Calculations on a vacuum-separated ZrO2 (001) slab containing 6 cation layers and constructed from the monoclinic structure (space group P21/c) (with 2 adsorbed H2O per face in a 27 Å² surface unit cell) with r2SCAN+rVV10 (remark: not checked against measurements) yield an interlayer relaxation between cation layers 1 and 2 relative to the bulk (numbered from the surface, averaged over both faces) of 1.0 %, an interlayer relaxation between cation layers 2 and 3 relative to the bulk (numbered from the surface, averaged over both faces) of 0.0 % and an interlayer relaxation between cation layers 3 and 4 relative to the bulk (numbered from the surface, averaged over both faces) of 0.1 %.
With r2SCAN+rVV10, we obtain for a vacuum-separated HfO2 (101) slab containing 8 cation planes and constructed from the non-centrosymmetric orthorhombic structure (space group Pca2_1) (top and bottom surfaces each with 3 adsorbed NH3 per 36 Å² cell, polar direction c) (remark: not checked against measurements; it may have no barrier to the lower form; only metastable) a Δd_1,2/d_bulk (cation layers counted from the positive-polarization face) of -16.2 %, a Δd_2,3/d_bulk (cation layers counted from the positive-polarization face) of 6.0 %, a Δd_3,4/d_bulk (cation layers counted from the positive-polarization face) of -0.5 %, a Δd_4,5/d_bulk (cation layers counted from the positive-polarization face) of 1.6 %, a Δd_5,6/d_bulk (cation layers counted from the positive-polarization face) of 1.6 % and a Δd_6,7/d_bulk (cation layers counted from the positive-polarization face) of 5.0 %.